Simulation summary

crystal  space group  case  theory  calculated band gap [eV]  measured
orthorhombic AlAu2Ba6  Fmmm  -  r2SCAN+rVV10  0.00  -
TiV3O7  P1  random solid solution  HSE06 hybrid DFT  1.52  -
LaCu0.875Al0.125O3  R-3c  random solid solution  HSE06 hybrid DFT  1.71  -
FeInO3  R-3c  random solid solution  HSE06 hybrid DFT  3.52  -
rhombohedral InScTe2  R3m  -  r2SCAN+rVV10  0.00  -
ZnCdS (10.9% Zn)  F-43m  random solid solution  HSE06 hybrid DFT  2.19  -
(Al0.875Co0.125)2O3  R-3c  random solid solution  HSE06 hybrid DFT  4.63  -
NaAu2  Fd-3m  -  r2SCAN meta-GGA  0.00  -
tetragonal Ba2NiO4  I4/mmm  -  r2SCAN meta-GGA  0.00  -
Lu0.2Sc1.8Si2O7  C2/m  random alloy  HSE06 hybrid DFT  6.41  -
AgZn2AlS4  I-42m  -  r2SCAN meta-GGA  2.42  -
hexagonal Br2FGd  P63/mmc  -  r2SCAN+rVV10  3.29  -
orthorhombic GeTe  Pnma  -  r2SCAN+rVV10  0.30  GeTe (R3m): optical gap 0.5 eV
monoclinic SSc6Se5  C2/m  -  r2SCAN meta-GGA  0.00  -
Cd0.938Sr0.062S  P63mc  random alloy  HSE06 hybrid DFT  2.31  -
Sr0.5Ca0.5V3O7  Pnma  random solid solution  HSE06 hybrid DFT  3.78  -
hexagonal AsSe3Sn  P63mc  -  r2SCAN+rVV10  0.00  -
monoclinic BMn2O4  P21/c  -  r2SCAN+U  1.33  -
(Ag0.25Cu0.75)2CdGeS4  Pmn21  random solid solution  HSE06 hybrid DFT  1.62  -
BaAgPSb (26.7% Sb)  P63/mmc  random solid solution  HSE06 hybrid DFT  0.72  -
CuAl0.5Sc0.5O2  R-3m  random solid solution  HSE06 hybrid DFT  3.53  -
Ca(V0.875Sc0.125)2O4  P21/c  random solid solution  HSE06 hybrid DFT  2.75  -
Cu2Cd0.4Zn0.6GeTe4  I-42m  random alloy  HSE06 hybrid DFT  0.50  -
(Y0.75La0.25)2O3  Ia-3  random solid solution  HSE06 hybrid DFT  5.33  -
BaSr2O3  Immm  -  r2SCAN meta-GGA  2.94  -
Al3InC3  R-3m  random solid solution  HSE06 hybrid DFT  1.93  -
Cd0.625Zn0.375GeAs2  I-42d  random solid solution  HSE06 hybrid DFT  0.71  -
(Ba0.9Ca0.1)2CuO3  Immm  random solid solution  HSE06 hybrid DFT  2.57  -
cubic FNSr2  Fd-3m  -  r2SCAN meta-GGA  1.75  -
CdSSe (11.4% Se)  P63mc  random solid solution  HSE06 hybrid DFT  2.13  -
ZrTeS  P-3m1  random solid solution  HSE06 hybrid DFT  0.51  -
Ga1.25B0.75Se3  Cc  random alloy  HSE06 hybrid DFT  2.10  -